3C-SiC (F-43m), Co on Si's site, 3C polytype, charge -2, spin 3/2, about Td symmetry, nucleus: Si with 4 C at 1.82 to 1.90 Å, 3.07 Å from the atom with the most spin, mean of 12 alike by PBEsol on HSE06 geometries => Voronoi atomic spin population ρ 0.024 electrons